DFT results

Compound, Symmetry, Case, Functional, Remark, Result
monoclinic HfO2, P2_1/c, "pair made of In incorporated on the Hf sublattice and an O vacancy, on the O site with 3 Hf neighbours at a mean 2.08 Å, net spin 0 μB at charge +1 and 1 μB at charge 0", HISS, one charge is never the lowest (negative U), mass-weighted lattice relaxation ΔQ between the +1 and 0 charge states 4.40 amu^½ Å; largest atomic displacement between the +1 and 0 charge states 0.31 Å
4H-SiC, P63mc, "interstitial N, net spin 1 μB at charge +2 and 0 μB at charge +1", DFT-r2SCAN, one charge would lose its carrier to a band, mass-weighted lattice relaxation ΔQ between the +2 and +1 charge states 0.84 amu^½ Å; largest atomic displacement between the +2 and +1 charge states 0.07 Å
beta-Si3N4, -, "Rh incorporated on the Si sublattice, net spin 0 μB at charge -3 and 1 μB at charge -4", HISS, one charge is never the lowest (negative U); the spin is unsure; an unsure charge correction, mass-weighted lattice relaxation ΔQ between the -3 and -4 charge states 2.65 amu^½ Å; largest atomic displacement between the -3 and -4 charge states 0.23 Å
alpha-quartz SiO2, P3_221, "Sb incorporated on the Si sublattice, net spin 1 μB at charge 0 and 0 μB at charge -1, in a metastable form at charge 0", DFT-r2SCAN, -, mass-weighted lattice relaxation ΔQ between the 0 and -1 charge states 4.01 amu^½ Å; largest atomic displacement between the 0 and -1 charge states 0.26 Å
diamond cubic Si, -, "substitutional Bi dopant, net spin 0 μB at charge +1 and 1 μB at charge 0", DD-r2SCAN, depends on the cell's size, mass-weighted lattice relaxation ΔQ between the +1 and 0 charge states 0.28 amu^½ Å; largest atomic displacement between the +1 and 0 charge states 0.02 Å
α-GaN, -, "W interstitial, net spin 1 μB at charge +1 and 0 μB at charge 0", DD-r2SCAN, the same atoms are lower as another defect, mass-weighted lattice relaxation ΔQ between the +1 and 0 charge states 2.32 amu^½ Å; largest atomic displacement between the +1 and 0 charge states 0.10 Å